## Co2HfSiGe (I4mm), superlattice, 1/1 stacking
BEEF-vdW results
average volume per atom: 14.0 Å3/atom